DFT results

Calculations on V substituting for Hf (site 2 of 2) in Hf3TiN4 (P-1) (under +1.5% of biaxial strain in the (010) plane ({110} on the underlying cubic axes), 1 in 12) with revPBE (remark: doubtful) yield a net μ_spin per cell of 1.26 μ_B.
With PW91, we obtain for a carbon atom occupying a nitrogen lattice site (next to 1 Al and 5 Sc) in AlInN8Sc6 (Pmmm, no. 47) (doped with 12.5% carbon) (remark: doubtful) a net μ_spin per cell of 0.098 μ_B and a maximum atom-resolved spin moment of 0.038 μ_B.